* amorphous InGaZnO4 (cooled at 3 K/ps), Zn atom (neighbours O at 1.93, 1.98, 2.09 and 2.17 Å; nearest metal In at 3.07 Å; 3.97 Å from the defect) at an O vacancy (charge +1; the missing O was bonded to 2 In, 1 Ga and 1 Zn; nearest metals Zn at 1.8 Å, In at 2.0 Å, Ga at 2.1 Å, In at 3.1 Å and Ga at 3.6 Å): LAK on r2SCAN geometries (remark: not checked against measurements; a learned potential made the glass; it may ionize in a larger cell; the isotropic part lacks core polarization; this form is never the stable one in HSE06) isotropic HFCC of ⁶⁷Zn 26.9 MHz, principal ⁶⁷Zn HFCC (smallest in magnitude) 26.2 MHz, ⁶⁷Zn hyperfine principal value (intermediate in magnitude) 26.4 MHz, principal ⁶⁷Zn hyperfine coupling constant of largest magnitude 28.1 MHz
* amorphous oxide with a metal composition of In:Ga:Zn = 1:3:6, Zn atom (neighbours O at 1.97, 2.03, 2.07, 2.13 and 2.14 Å; nearest metal Ga at 2.79 Å; 3.32 Å from the defect) at interstitial H (charge 0; as H on metal; nearest metals Zn at 1.8 Å, Zn at 2.4 Å, Ga at 2.7 Å, Ga at 2.8 Å and In at 3.3 Å): HSE06 on r2SCAN geometries (remark: a learned potential made the glass; the structure isn't a minimum in HSE06; the isotropic part lacks core polarization; this form is never the stable one in HSE06) isotropic HFCC of ⁶⁷Zn -2.9 MHz, principal ⁶⁷Zn HFCC (smallest in magnitude) -2.7 MHz, ⁶⁷Zn hyperfine principal value (intermediate in magnitude) -2.9 MHz, principal ⁶⁷Zn hyperfine coupling constant of largest magnitude -3.1 MHz
* amorphous Ga-Zn oxide (Ga:Zn = 1:1), Zn atom (neighbours O at 1.86, 1.87 and 2.02 Å; nearest metal Zn at 2.79 Å; 1.94 Å from the defect) at an O vacancy (charge +1; the missing O was bonded to 1 Ga and 2 Zn; nearest metals Ga at 1.6 Å, Zn at 1.9 Å, Zn at 1.9 Å, Zn at 3.4 Å and Zn at 3.5 Å): HSE06 on r2SCAN geometries (remark: not checked against measurements; a learned potential made the glass; the isotropic part lacks core polarization; this form is never the stable one in HSE06) isotropic HFCC of ⁶⁷Zn 43.5 MHz, principal ⁶⁷Zn HFCC (smallest in magnitude) 36.4 MHz, ⁶⁷Zn hyperfine principal value (intermediate in magnitude) 40.4 MHz, principal ⁶⁷Zn hyperfine coupling constant of largest magnitude 53.8 MHz
* gallium zinc oxide (amorphous, 1 Ga per 5 Zn), Zn atom (neighbours O at 1.99, 2.04, 2.09, 2.11 and 2.15 Å; nearest metal Zn at 3.01 Å; 3.95 Å from the defect) at interstitial H (charge 0; as H on metal; nearest metals Zn at 1.8 Å, Zn at 1.8 Å, Zn at 2.6 Å, Zn at 2.7 Å and Zn at 3.1 Å): HSE06 on r2SCAN geometries (remark: a learned potential made the glass; the structure isn't a minimum in HSE06; the isotropic part lacks core polarization; this form is never the stable one in HSE06) isotropic HFCC of ⁶⁷Zn -8.9 MHz, principal ⁶⁷Zn HFCC (smallest in magnitude) -7.5 MHz, ⁶⁷Zn hyperfine principal value (intermediate in magnitude) -8.8 MHz, principal ⁶⁷Zn hyperfine coupling constant of largest magnitude -10.2 MHz
* gallium zinc oxide (amorphous, 1 Ga per 2 Zn), Zn atom (neighbours O at 1.91, 1.97, 1.97 and 2.02 Å; nearest metal Zn at 2.74 Å; 4.38 Å from the defect) at an O vacancy (charge +1; the missing O was bonded to 2 Ga and 1 Zn; nearest metals Ga at 1.7 Å, Ga at 1.7 Å, Zn at 2.2 Å, Zn at 2.7 Å and Zn at 3.6 Å): LAK on r2SCAN geometries (remark: not checked against measurements; a learned potential made the glass; the isotropic part lacks core polarization; this form is never the stable one in HSE06) isotropic HFCC of ⁶⁷Zn 5.0 MHz, principal ⁶⁷Zn HFCC (smallest in magnitude) 4.1 MHz, ⁶⁷Zn hyperfine principal value (intermediate in magnitude) 4.2 MHz, principal ⁶⁷Zn hyperfine coupling constant of largest magnitude 6.8 MHz
* amorphous oxide with a metal composition of In:Ga:Zn = 1:3:2, Zn atom (neighbours O at 1.89, 2.03, 2.05 and 2.08 Å; nearest metal Ga at 3.01 Å; 4.73 Å from the defect) at an O vacancy (charge +1; the missing O was bonded to 3 Ga; nearest metals Ga at 1.7 Å, Ga at 1.7 Å, Zn at 3.1 Å, Ga at 3.3 Å and Zn at 3.3 Å): r²SCAN (remark: not checked against measurements; a learned potential made the glass; the isotropic part lacks core polarization; this form is never the stable one in HSE06) isotropic HFCC of ⁶⁷Zn 14.3 MHz, principal ⁶⁷Zn HFCC (smallest in magnitude) 13.8 MHz, ⁶⁷Zn hyperfine principal value (intermediate in magnitude) 13.9 MHz, principal ⁶⁷Zn hyperfine coupling constant of largest magnitude 15.2 MHz